PBE gives a nanosheet of TaZrS4 (P2/m) (2 layers thick) a DOS within ~0.2 eV of EF of 0.369 states/eV per atom.
PBEsol predicts that the (010) surface of HfTiSi2 (P21/m) (9.2 Å film) has a DOS within ~0.2 eV of EF of 0.477 states/eV per atom.
vdW-DF2 predicts that Cu3Se2 (P-421m) has a DOS within ~0.2 eV of EF of 0.828 states/eV per atom.
LDA predicts that a TaRe(1 0 0) slab (Cmmm) (9.4 Å thick film) has a DOS within ~0.2 eV of EF of 0.882 states/eV per atom.
PBEsol predicts that a CoCu(11-20) slab (R-3m) (8.6 Å thick film) has a DOS within ~0.2 eV of EF of 1.024 states/eV per atom, a spin polarisation in the vicinity of the Fermi level of -64.18 % and a largest atomic spin magnetic moment of 1.806 Bohr magnetons.
PBEsol predicts that a Co2Cu2Al(1 1 0) slab (Imm2) (8.3 Å thick film) has a DOS within ~0.2 eV of EF of 0.749 states/eV per atom, a spin polarisation in the vicinity of the Fermi level of -48.72 % and a largest atomic spin magnetic moment of 1.600 Bohr magnetons.
PBEsol predicts that a (111) slab of Mg3Sc (~8 Å thick, outermost Mg replaced by Pd) has a DOS within ~0.2 eV of EF of 0.823 states/eV per atom.
PBEsol gives a Hf2RuNi(1 1 0) slab (P4/mmm) (4.5 Å thick film) a DOS within ~0.2 eV of EF of 0.611 states/eV per atom.
LDA predicts that CuO (P42/mmc) has a DOS within ~0.2 eV of EF of 0.559 states/eV per atom and a ⟨vF⟩ of 2.981 10⁵ m/s.
LDA gives an epsilon-TiH2(1 0 1) slab (I4/mmm) (10.1 Å thick film) a DOS within ~0.2 eV of EF of 0.540 states/eV per atom.
PBE gives a NbWMoC3(0 1 0) slab (Amm2) (7.4 Å thick film) a DOS within ~0.2 eV of EF of 0.522 states/eV per atom.
r2SCAN predicts that the (010) surface of ZrTiNiSi3 (Amm2) (5.6 Å film) has a DOS within ~0.2 eV of EF of 0.928 states/eV per atom.
LDA gives the (110) surface of Fe2CoNi (Pmmm) (7.9 Å film) a DOS within ~0.2 eV of EF of 1.640 states/eV per atom, a spin polarisation in the vicinity of the Fermi level of 1.75 % and a largest atomic spin magnetic moment of 2.217 Bohr magnetons.
r²SCAN+rVV10 gives a TaWC(11-20) slab (P3m1) (4.6 Å thick film) a DOS within ~0.2 eV of EF of 0.732 states/eV per atom.
PBE predicts that an orthorhombic SrRuO3(0 0 1) slab (8.4 Å thick film) has a DOS within ~0.2 eV of EF of 0.385 states/eV per atom and a spin polarisation in the vicinity of the Fermi level of -21.19 %.
optB86b-vdW predicts that a C54 TiSi2(0 0 1) slab (10.6 Å thick film) has a DOS within ~0.2 eV of EF of 0.564 states/eV per atom.
PBE gives a γ-TiCu(0 0 1) slab (P4/nmm) (17.8 Å thick film) a DOS within ~0.2 eV of EF of 0.977 states/eV per atom.
PW91 gives a (100) film of WP (about 9 Å thick) a DOS within ~0.2 eV of EF of 0.569 states/eV per atom.
LDA gives a TiPtSi2(1 0 0) slab (Pmn21) (7.1 Å thick film) a DOS within ~0.2 eV of EF of 0.627 states/eV per atom.
WC gives a Fe2PtPd(1 1 0) slab (Pmmm) (4.3 Å thick film) a DOS within ~0.2 eV of EF of 0.836 states/eV per atom, a spin polarisation in the vicinity of the Fermi level of -64.83 % and a largest atomic spin magnetic moment of 3.071 Bohr magnetons.
r²SCAN+rVV10 gives a rutile MoO2(0 0 1) slab (P42/mnm) (4.0 Å thick film) a DOS within ~0.2 eV of EF of 0.261 states/eV per atom.
PBE gives InGaPSb (R3m) a DOS within ~0.2 eV of EF of 0.147 states/eV per atom.
PBEsol predicts that the (11-20) surface of WC-type MoN (P-6m2) (4.3 Å film) has a DOS within ~0.2 eV of EF of 0.739 states/eV per atom.
PBE gives the (110) surface of RhCoAl2 (P4/mmm) (6.2 Å film) a DOS within ~0.2 eV of EF of 0.567 states/eV per atom and a largest atomic spin magnetic moment of 0.380 Bohr magnetons.